Calculated properties

compound; system; functional; remark; result
gaseous GeMeCl2; name: dichloro(methyl)germanium; ωB97X-D3(BJ); -; "Hirshfeld charge of the germanium atom 0.35 e; Hirshfeld charge on the CH₃ ligand -0.02 e; Hirshfeld charge per Cl atom -0.17 e; integrated spin density on the Ge atom (Hirshfeld partitioning) 0.64; integrated Hirshfeld spin density on the methyl group 0.15; per-atom Cl Hirshfeld spin population 0.11"
gaseous GeBrI⁺; doublet, cation of: bromoiodogermylene; ωB97X-D3(BJ); -; "Hirshfeld charge of the germanium atom 0.57 e; Hirshfeld charge of the bromine atom 0.15 e; Hirshfeld charge of the iodine atom 0.29 e; integrated spin density on the Ge atom (Hirshfeld partitioning) 0.47; integrated spin density on the Br atom (Hirshfeld partitioning) 0.20; integrated spin density on the I atom (Hirshfeld partitioning) 0.32"
gaseous GeH(OH)3; name: trihydroxygermane; ωB97X-D3(BJ); -; "Hirshfeld charge of the germanium atom 0.56 e; Hirshfeld charge on the terminal H atom bonded to the central Ge -0.03 e; net Hirshfeld charge per coordinated OH group -0.18 e"
gaseous Ge(SH)3⁺; singlet, cation of: tris(sulfanyl)germanium; ωB97X-D3(BJ); -; "Hirshfeld charge of the germanium atom 0.48 e; Hirshfeld charge on each SH ligand 0.17 e"
gaseous GeHI3⁻; doublet, anion of: triiodogermane; ωB97X-D3(BJ); -; "Hirshfeld charge of the germanium atom 0.07 e; Hirshfeld charge of the hydrogen atom -0.09 e; Hirshfeld charge per I atom -0.33 e; integrated spin density on the Ge atom (Hirshfeld partitioning) 0.30; integrated spin density on the H atom (Hirshfeld partitioning) 0.03; per-atom I Hirshfeld spin population 0.22"
gaseous GeMe2⁺; doublet, cation of: dimethylgermanium; ωB97X-D3(BJ); -; "Hirshfeld charge of the germanium atom 0.73 e; Hirshfeld partial charge on each Me ligand 0.13 e; integrated spin density on the Ge atom (Hirshfeld partitioning) 0.68; Hirshfeld spin population per CH3 ligand 0.16"
gaseous GeCl3(OSiH3)⁺; doublet, cation of: trichloro(siloxy)germane; ωB97X-D3(BJ); the ion is at best metastable; "Hirshfeld charge of the germanium atom 0.56 e; lowest Cl Hirshfeld atomic charge 0.01 e; maximum Hirshfeld partial charge among the Cl atoms 0.13 e; Hirshfeld charge on the siloxo ligand 0.29 e; integrated spin density on the Ge atom (Hirshfeld partitioning) 0.02; least positive Hirshfeld spin population of any chlorine atom 0.00"
gaseous GeH2(OH2); name: aquadihydridogermanium; ωB97X-D3(BJ); -; "Hirshfeld charge of the germanium atom 0.02 e; least positive Hirshfeld partial charge on a single terminal hydrogen at the germanium center -0.13 e; max q_Hirshfeld(terminal H on central Ge) -0.12 e; Hirshfeld charge on the aqua ligand 0.23 e"
gaseous GeEt4⁺; doublet, cation of: tetraethylgermane; ωB97X-D3(BJ); -; "Hirshfeld charge of the germanium atom 0.50 e; least positive Hirshfeld charge on one ethyl ligand 0.06 e; most positive Hirshfeld charge on one ethyl ligand 0.34 e; integrated spin density on the Ge atom (Hirshfeld partitioning) 0.17; lowest Hirshfeld spin population on one ethyl ligand 0.05; highest Hirshfeld spin population on one ethyl ligand 0.70"
gaseous GeMeF⁺; doublet, cation of: fluoro(methyl)germanium; ωB97X-D3(BJ); -; "Hirshfeld charge of the germanium atom 0.87 e; Hirshfeld charge on the CH₃ ligand 0.27 e; Hirshfeld charge of the fluorine atom -0.14 e; integrated spin density on the Ge atom (Hirshfeld partitioning) 0.56; integrated Hirshfeld spin density on the methyl group 0.37; integrated spin density on the F atom (Hirshfeld partitioning) 0.07"
gaseous GeHI3; name: triiodogermane; ωB97X-D3(BJ); -; "Hirshfeld charge of the germanium atom 0.24 e; Hirshfeld charge of the hydrogen atom -0.03 e; Hirshfeld charge per I atom -0.07 e"
gaseous Ge(NHMe)(NEtMe)⁻; doublet, anion of: (ethylmethylamido)(methylamido)germanium; ωB97X-D3(BJ); the ion is at best metastable; "Hirshfeld charge of the germanium atom -0.24 e; Hirshfeld charge on the methylamido ligand -0.34 e; stockholder (Hirshfeld) charge on the ethyl(methyl)amido ligand -0.42 e; integrated spin density on the Ge atom (Hirshfeld partitioning) 0.77; Hirshfeld spin population on the methylamido ligand 0.10; NEtMe spin population (Hirshfeld) 0.13"
gaseous GeCl2(PH3)⁻; doublet, in loosely held pieces, anion of: dichloro(phosphine)germanium; ωB97X-D3(BJ); -; "Hirshfeld charge of the germanium atom -0.14 e; Hirshfeld charge per Cl atom -0.37 e; integrated spin density on the Ge atom (Hirshfeld partitioning) 0.78; per-atom Cl Hirshfeld spin population 0.07"
gaseous GeMe2F2; name: difluorodimethylgermane; ωB97X-D3(BJ); -; "Hirshfeld charge of the germanium atom 0.56 e; Hirshfeld partial charge on each Me ligand -0.03 e; Hirshfeld charge per F atom -0.25 e"
gaseous GeMe2(NH2); name: amidodimethylgermanium; ωB97X-D3(BJ); -; "Hirshfeld charge of the germanium atom 0.29 e; Hirshfeld partial charge on each Me ligand -0.09 e; Hirshfeld charge on the NH2 ligand -0.11 e; integrated spin density on the Ge atom (Hirshfeld partitioning) 0.65; Hirshfeld spin population per CH3 ligand 0.1; Hirshfeld spin population ρ_s(amido) 0.14"
gaseous GeH3(SiH3); name: (silyl)germane; ωB97X-D3(BJ); -; "Hirshfeld charge of the germanium atom 0.17 e; Hirshfeld atomic charge of each terminal H bound to the Ge centre -0.06 e; silyl Hirshfeld charge 0.00 e"
gaseous GeHBr2; name: dibromogermyl radical; ωB97X-D3(BJ); -; "Hirshfeld charge of the germanium atom 0.28 e; Hirshfeld charge of the hydrogen atom -0.03 e; Hirshfeld charge per Br atom -0.12 e; integrated spin density on the Ge atom (Hirshfeld partitioning) 0.64; integrated spin density on the H atom (Hirshfeld partitioning) 0.10; per-atom Br Hirshfeld spin population 0.13"
gaseous GeH3(iPr)⁺; doublet, cation of: isopropylgermane; ωB97X-D3(BJ); -; "Hirshfeld charge of the germanium atom 0.50 e; Hirshfeld atomic charge of each terminal H bound to the Ge centre 0.00 e; isopropyl Hirshfeld charge 0.49 e; integrated spin density on the Ge atom (Hirshfeld partitioning) 0.26; unpaired spin population on each terminal H of the central Ge from Hirshfeld analysis 0.02; Hirshfeld spin population on the isopropyl ligand 0.68"
gaseous GeMe3(OPh)⁻; doublet, anion of: trimethyl(phenoxy)germane; ωB97X-D3(BJ); the ion is at best metastable; "Hirshfeld charge of the germanium atom 0.26 e; least positive Hirshfeld charge on one methyl ligand -0.23 e; most positive net charge on a single CH3 ligand from Hirshfeld population analysis -0.17 e; Hirshfeld charge on the phenoxo ligand -0.68 e; integrated spin density on the Ge atom (Hirshfeld partitioning) 0.58; lowest Hirshfeld spin population among the CH3 ligands 0.04"
gaseous GeH2I2⁻; doublet, anion of: diiodogermane; ωB97X-D3(BJ); -; "Hirshfeld charge of the germanium atom 0.02 e; Hirshfeld charge per H atom -0.10 e; Hirshfeld charge per I atom -0.41 e; integrated spin density on the Ge atom (Hirshfeld partitioning) 0.47; per-atom H Hirshfeld spin population 0.04; per-atom I Hirshfeld spin population 0.23"
gaseous GeBr; name: bromogermylidyne radical; ωB97X-D3(BJ); -; "Hirshfeld charge of the germanium atom 0.18 e; Hirshfeld charge of the bromine atom -0.18 e; integrated spin density on the Ge atom (Hirshfeld partitioning) 0.90; integrated spin density on the Br atom (Hirshfeld partitioning) 0.10"
gaseous Ge(NH2)⁻; triplet, anion of: amidogermanium; ωB97X-D3(BJ); -; "Hirshfeld charge of the germanium atom -0.66 e; Hirshfeld charge on the NH2 ligand -0.34 e; integrated spin density on the Ge atom (Hirshfeld partitioning) 1.83; Hirshfeld spin population ρ_s(amido) 0.17"
gaseous Ge(OH)(dmamp); name: (1-dimethylamino-2-methyl-2-propoxo)(hydroxo)germanium; ωB97X-D3(BJ); -; "Hirshfeld charge of the germanium atom 0.23 e; total Hirshfeld charge on the hydroxido ligand -0.23 e; Hirshfeld charge on the 1-dimethylamino-2-methyl-2-propoxo ligand 0.00 e"
gaseous GeF2(NH2)⁻; singlet, anion of: amidodifluorogermanium; ωB97X-D3(BJ); -; "Hirshfeld charge of the germanium atom 0.04 e; lowest F Hirshfeld atomic charge -0.38 e; maximum Hirshfeld partial charge among the F atoms -0.36 e; Hirshfeld charge on the NH2 ligand -0.30 e"
gaseous Ge(vinyl)3⁻; singlet, anion of: trivinylgermanium; ωB97X-D3(BJ); -; "Hirshfeld charge of the germanium atom -0.06 e; least positive Hirshfeld charge on one vinyl ligand -0.33 e; most positive Hirshfeld charge on one vinyl ligand -0.29 e"
gaseous GeI⁺; singlet, cation of: iodogermylidyne radical; ωB97X-D3(BJ); -; "Hirshfeld charge of the germanium atom 0.73 e; Hirshfeld charge of the iodine atom 0.27 e"
gaseous GeMeF3⁻; doublet, anion of: trifluoro(methyl)germane; ωB97X-D3(BJ); -; "Hirshfeld charge of the germanium atom 0.26 e; Hirshfeld charge on the CH₃ ligand -0.19 e; lowest F Hirshfeld atomic charge -0.37 e; maximum Hirshfeld partial charge among the F atoms -0.32 e; integrated spin density on the Ge atom (Hirshfeld partitioning) 0.63; integrated Hirshfeld spin density on the methyl group 0.09"
gaseous GeEt⁻; triplet, anion of: ethylgermanium; ωB97X-D3(BJ); -; "Hirshfeld charge of the germanium atom -0.61 e; ethyl ligand charge (Hirshfeld) -0.39 e; integrated spin density on the Ge atom (Hirshfeld partitioning) 1.77; Hirshfeld spin pop. on Et 0.23"
gaseous GeCl3(NEtMe); name: trichloro(ethylmethylamino)germane; ωB97X-D3(BJ); -; "Hirshfeld charge of the germanium atom 0.45 e; lowest Cl Hirshfeld atomic charge -0.15 e; maximum Hirshfeld partial charge among the Cl atoms -0.13 e; stockholder (Hirshfeld) charge on the ethyl(methyl)amido ligand -0.05 e"
gaseous GeH2Cl2⁻; doublet, anion of: dichlorogermane; ωB97X-D3(BJ); -; "Hirshfeld charge of the germanium atom 0.07 e; Hirshfeld charge per H atom -0.10 e; Hirshfeld charge per Cl atom -0.44 e; integrated spin density on the Ge atom (Hirshfeld partitioning) 0.59; per-atom H Hirshfeld spin population 0.04; per-atom Cl Hirshfeld spin population 0.16"
gaseous GeMe(SiH3)⁺; doublet, cation of: methyl(silyl)germanium; ωB97X-D3(BJ); -; "Hirshfeld charge of the germanium atom 0.59 e; Hirshfeld charge on the CH₃ ligand 0.10 e; silyl Hirshfeld charge 0.30 e; integrated spin density on the Ge atom (Hirshfeld partitioning) 0.69; integrated Hirshfeld spin density on the methyl group 0.11; net spin on the silyl (SiH₃) ligand in the Hirshfeld scheme 0.21"
gaseous GeH3(CF3); name: (trifluoromethyl)germane; ωB97X-D3(BJ); -; "Hirshfeld charge of the germanium atom 0.30 e; Hirshfeld charge per H atom -0.04 e; net charge on the trifluoromethyl ligand from Hirshfeld population analysis -0.17 e"